Np1 P5 Y4 (Immm, orthorhombic) was studied in r²SCAN, where its computed band gap equals 0.00 eV. Within r²SCAN, CrCoAs (P-62m) is found to have a colour CIELAB (L*) of 76, a colour CIELAB (a*) of 2, a colour CIELAB (b*) of -1 and a colour CIELAB (C*) of 2. Al1 O6 Pd1 Sr2 (I4/m, tetragonal) was studied in r²SCAN, where its field gradient Vzz (Sr) equals -1.70 ×10²¹ V/m², its field gradient's asymmetry (Sr) equals 0.00, its quadrupole coupling size (Sr) equals 12.5 MHz, its highest NQR line (Sr) equals 2.09 MHz, its field gradient Vzz (Al) equals 0.36 ×10²¹ V/m² and its field gradient's asymmetry (Al) equals 0.00. Na2Mn3PuS6 (C2/m) was studied in r²SCAN, where its energy above hull equals 29 meV/atom, its cohesive energy equals 4.11 eV/atom, its density equals 4.61 g/cm³ and its formation energy with spin-orbit coupling equals -1.383 eV/atom.